- 5L WS<sub>2</sub> (AbA CaC AcA CaC AbA), stacking written from the bottom layer up, anion sites capitalized: LDA (remark: not checked against measurements) average electrostatic potential at the atoms of layer 2 relative to those of layer 1 (layers numbered from the bottom) 89.5 mV, average electrostatic potential at the atoms of layer 3 relative to those of layer 2 (layers numbered from the bottom) -0.1 mV, average electrostatic potential at the atoms of layer 4 relative to those of layer 3 (layers numbered from the bottom) 0.1 mV, average electrostatic potential at the atoms of layer 5 relative to those of layer 4 (layers numbered from the bottom) -89.5 mV
- arsenic(III) selenide (space group C2/m), Cu substitutional on As (Cu<sub>As</sub>), Wyckoff position 4i, 6-fold coordinated by Se, average bond length 2.68 Å: r2SCAN+rVV10 (remark: the spin is unsure) unpaired electron count at charge +2 0.0, unpaired electron count at charge -1 1, unpaired electron count at charge -2 0.0, m<sub>loc</sub>(Cu), q = -1, PAW-sphere projection 0.27 μB
- B19 MoIr (space group Pmma), (010) single crystal, transport along [100], fully diffuse surface scattering (p = 0): r2SCAN + a Boltzmann size-effect model (remark: not checked against measurements; its bulk resistivity comes from a calculation that missed its lab check; the phonons aren't converged) 295 K resistivity of a square nanowire, 5 nm × 5 nm cross-section 22.5 μΩ-cm, 295 K resistivity of a square nanowire, 10 nm × 10 nm cross-section 17.1 μΩ-cm, 295 K resistivity of a square nanowire, 20 nm × 20 nm cross-section 14.1 μΩ-cm
- low-density amorphous InGaZnO<sub>4</sub> (5.53 g/cm³), In atom (with a share of the trapped electrons; neighbours O at 2.14, 2.21, 2.30 and 2.42 Å; nearest metal Zn at 2.61 Å; 4.13 Å from the defect) at an O vacancy holding one H (charge -1; as H on metal; the missing O was bonded to 1 Ga and 2 Zn; nearest metals Ga at 1.6 Å, Zn at 2.4 Å, Zn at 2.8 Å, Zn at 3.3 Å and Ga at 3.3 Å): r2SCAN (remark: a learned potential made the glass; metals trap two of the electrons, and in HSE06 such forms are almost never as stable as charge +1) Δn<sub>s</sub> in the atomic sphere relative to the same atom without the defect 0.17
- P21/c ZrO<sub>2</sub> co-doped with 3.12% Ta on the cation sublattice and 1.56% N on the anion sublattice, stress-free, Zr<sub>31</sub>TaO<sub>63</sub>N SQS supercell, one configuration: r2SCAN+rVV10 tr(ε^S)/3 (static, relative) 20.1, lowest eigenvalue of the clamped static dielectric tensor 16.2, intermediate principal value of the clamped static dielectric tensor 21.4, largest principal static dielectric constant at fixed strain 22.7
- gaseous Et2S, name: diethyl sulfide: ωB97M-V//ωB97X-D3(BJ) S 3p contribution to the orbital from which the electron is removed in vertical ionisation 87 %, H 1s contribution to the orbital from which the electron is removed in vertical ionisation 6 %, C 2p contribution to the orbital from which the electron is removed in vertical ionisation 5 %, RMS radius of the orbital vacated by vertical ionization 1.5 angstrom
- cubic niobium(IV) carbide, cell and coordinates from the r²SCAN meta-GGA: LAK + Boltzmann transport with a constant relaxation time (remark: the same calculation in r2SCAN missed its lab check on Hall coefficients for a constant mean free path) ordinary R<sub>H</sub> (295 K, B → 0) -0.962 ×10⁻¹⁰ m³/C
- Mg-substituted polar orthorhombic HfO<sub>2</sub> with Mg on 3.12% of cation sites and 1.56% of the O sites vacant to compensate it, coherently strained (001) film, -2% biaxial, disorder represented by one Hf<sub>31</sub>MgO<sub>63</sub> quasirandom cell, single ferroelectric domain, 1-axis long, 3-axis parallel to the fluorite-referenced polarization: r2SCAN+rVV10 (remark: not checked against measurements) piezoelectric strain coefficient d<sub>33</sub>,f of a clamped thin film, normal to the film plane -1.47 pm/V
- elemental silicon, complex of an O interstitial and a C interstitial (O<sub>i</sub>–C<sub>i</sub>), most stable geometry for each charge state: HSE06 change in defect formation energy at -1.5% volumetric strain under hydrostatic deformation, charge state 0 144 meV, change in defect formation energy at +1.5% volumetric strain under hydrostatic deformation, charge state 0 -138 meV, E<sub>f</sub>(ε) − E<sub>f</sub>(0) for charge state q = 0, biaxial strain ε = -2% in the (001) plane, most favorable orientation -160 meV, E<sub>f</sub>(ε) − E<sub>f</sub>(0) for charge state q = 0, biaxial strain ε = +2% in the (001) plane, most favorable orientation -436 meV, formation energy at -1% strain under [110] uniaxial stress relative to the unstrained crystal, charge state 0, energetically most favourable orientation -62 meV, formation energy at +1% strain under [110] uniaxial stress relative to the unstrained crystal, charge state 0, energetically most favourable orientation -163 meV
- gallium monoarsenide, As-site vacancy (V<sub>As</sub>), most stable geometry for each charge state: HSE06 (+3/+1) charge transition level above the VBM 0.12 eV, dε(+3/+1)/dP, referenced to the VBM -104 meV/GPa, pressure coefficient of the (+3/+1) transition level relative to the conduction band, as depth below the CBM 221 meV/GPa
- interstitial O in amorphous In-Ga-Zn oxide (In:Ga:Zn = 3:2:1), at a site where it rests at charge 0 as a peroxide ion, with O bonded to In at 2.15 Å, Zn at 2.17 Å, In at 2.55 Å, and O bonded to Ga at 1.88 Å, Zn at 2.19 Å, Fermi level at the conduction band minimum, against ½O2: DD-PBE0 (remark: a learned potential made the glass; not checked against measurements, and a related check on crystals missed; one site in one model) formation energy of the defect in the 0 charge state 0.80 eV, formation energy of the defect in the -2 charge state -1.56 eV
- iridium (space group Fm-3m), scandium replacing iridium at the intrinsic stacking fault on the (111) plane: r2SCAN Bader charge of Sc at the site nearest the fault plane 1.60 e, nearest-neighbour distance of Sc at the site closest to the fault plane 2.726 angstrom, QTAIM charge of Sc at a site remote from the fault 1.60 e, nearest-neighbor distance of Sc far from the fault 2.728 angstrom, V<sub>rel</sub> (far from the fault) 3.0 Å³
- GeO2 on Ge(001) (model 2), O atom (bonded to 2 Ge at 1.75 Å with an angle of 132°; 3.6 Å from the defect's centre; 1.0 Å into the Ge from the interface) at a Ge dangling bond (backed by two O and one Ge) (charge -1; 1.5 Å into the amorphous GeO2 from the interface) in a stack: r2SCAN ΔSCF on HSE06 geometries (remark: atoms' shifts narrowly missed their lab check; one small model of the interface) O 1s core-level shift (CLS) referenced to the same atom in the defect-free cell -0.33 eV
- the intermediate in the aqueous cleavage of the Si-N bond of Si(OH)3-N(CH3)2 (a cluster model of SiCN) by acid hydrolysis with H3O⁺, 3 further explicit waters, etchant at 1 mol/L, associative path; at this point: adduct: ωB97M-V/SMD//B3LYP-D4 Wiberg bond index (WBI) for the Si-N bond to the departing group 0.44, intrinsic atomic orbital partial charge on the central silicon atom 1.85 e, IAO partial charge of the leaving nitrogen atom -0.48 e
- hydroxylated monoclinic HfO2(-111), with 2.3 terminal OH and 2.3 bridging OH per nm², reaction O-H* + Ir(acac)3 → O-Ir(acac)2* + Hacac (first ligand exchange), 1.31 nm² cell: r2SCAN+rVV10 (remark: this method missed its lab check on barriers; crowded by its periodic images) barrier height referenced to the adsorbed state 1.68 eV, reverse barrier (from the adsorbed state) 2.57 eV
- gas-phase dissociation Si(OMe)3(OAc) → Si(OMe)3 + OAc: PBE0-D3(BJ)//ωB97X-D3(BJ) (remark: not checked against measurements) BDE at 0 K 5.10 eV
- surface reaction MoCl<sub>4</sub>* + Al* ⟶ MoCl<sub>3</sub>* + AlCl* on the Mo(111) slab: harmonic transition-state theory on r2SCAN+rVV10//rev-vdW-DF2 (remark: the same calculation in rev-vdW-DF2 missed its lab check on barriers; only an estimate, as no saddle converged) log10 of the forward rate constant in site⁻¹ s⁻¹ at 200 °C and unit coverages 5.7, log10 of the forward rate constant in site⁻¹ s⁻¹ at 300 °C and unit coverages 7.1, log10 of the forward rate constant in site⁻¹ s⁻¹ at 400 °C and unit coverages 8.1, log₁₀(k_−1/s⁻¹), reverse step, per site with θ = 1 for each reacting adsorbate, T = 300 °C -9.1
- Ir/TiN(100) (single adatom, bare surface), unreacted adsorbed state: r2SCAN+rVV10 (remark: this method missed its lab check) adatom binding energy E<sub>b</sub>, free-atom reference (positive = bound) 4.67 eV
- β-trisilicon tetranitride (space group P6<sub>3</sub>/m), Ta substitutional on Si (Ta<sub>Si</sub>), total spin moment of 1 μB in the 0 charge state and 0 μB in the -1 charge state: r2SCAN (remark: the spin is unsure; a lower electronic state was found; such energies were too low in their lab check) E<sub>em</sub>^vert (e⁻ capture, initial q = 0) 0.35 eV, vertical electron photoionization energy of the defect in charge state -1 2.54 eV, vertical emission energy for radiative hole capture at charge state -1 2.45 eV, vertical absorption energy for exciting a valence band electron to the defect at charge 0 4.64 eV
- gaseous B(allyl)Cl2⁻, doublet, anion of: (allyl)dichloroborane: ωB97X-D3(BJ) lowest Hirshfeld spin population among the chlorine atoms 0.01, max. Hirshfeld spin on any one Cl atom 0.02
- clean (-111) surface of monoclinic ZrO<sub>2</sub>, ordered monolayer of the sulfonic acid C12H26O3S (R-SO3H → RSO3* + H*, R = dodecyl, H* on a surface anion), grafting density 2.25 molecules/nm², 1 per simulation cell: r2SCAN+rVV10 on rev-vdW-DF2 geometries (remark: this kind of calculation missed its lab check; such changes were mostly too negative) work function change upon coating (vacuum level shift, no band bending) -1.06 eV
- GeSe<sub>2</sub> with an amorphous structure, reaction Se-Se + HF → Se-F + H-Se of one molecule with one Se-Se bond, at one 2.36 Å bond picked as typical, with the attacked Se bonded to 1 Se and 1 Ge, and the leaving Se to 1 Ge and 1 Se at an angle of 98° to the bond: rev-vdW-DF2 on r2SCAN+rVV10 geometries (remark: the same calculation in r2SCAN+rVV10 missed its lab check on reaction energies; a learned potential made the glass; the attacked bond doesn't fully break) energy of reaction from the separated gas molecule and glass, negative when energetically favored 1.04 eV
- strained Si(001)-2x1:H (−1.5% in-plane, negative for compression), neutral P atom on Si's site, 2.29 nm² supercell: HSE06-D3(BJ)//r2SCAN+rVV10 (remark: r2SCAN+rVV10 missed its lab check; its electronic state is in doubt) E<sub>seg</sub>, 9th → 6th layer (negative if favorable) 0.01 eV, segregation energy from the ninth atomic layer to the top atomic layer, with that site's H gone to the gas as ½ H2 (negative if favourable) -0.72 eV
- gas-phase reaction CoCp(CO) + Si(OH)(OSiH3)3 → CoH(OSi(OSiH3)3)Cp(CO), second reactant: a molecular model of a lone silanol; surface modeled: silica: ωB97M-V//ωB97X-D3(BJ) singlet-path transmission coefficient κ (Eckart tunneling, highest TS, 100 °C) 3.2, singlet-path transmission coefficient κ (Eckart tunneling, highest TS, 200 °C) 2, singlet-path transmission coefficient κ (Eckart tunneling, highest TS, 300 °C) 1.6, singlet-path transmission coefficient κ (Eckart tunneling, highest TS, 400 °C) 1.4